Simulation summary

* (001) orthorhombic Ta-Ni compound TaNi3 surface in Pmmn, #59, nonmagnetic calculation: r²SCAN E_surf 2.4 J m-2
* (10-10) hexagonal Ba-Cu-Al compound BaCu2Al3 surface in P6/mmm, #191: r2SCAN+rVV10 E_surf 1.0 J m-2
* MgInGaTe4 in I-4, (110) surface: r²SCAN (remark: may be polar) E_surf 0.5 J m-2
* (02-21) rhombohedral Ca-Lu-Co compound CaLu2Co9 surface in R-3m, #166: r²SCAN E_surf 1.8 J m-2
* trigonal Nb10Ge7 (niobium germanide) in P-31m, #162, (10-11) surface plane: r²SCAN E_surf 1.9 J m-2
* tetragonal CeIrSi3 (cerium iridium silicide) in I4mm, #107, (101) surface plane: r²SCAN E_surf 1.5 J m-2
* (40-1) monoclinic GeNbTe6 surface in C2/m, #12: r2SCAN+D4 E_surf 0.2 J m-2
* orthorhombic V4GaN2 (vanadium gallium nitride) in Cmcm, #63, (021) surface plane: r²SCAN E_surf 2.1 J m-2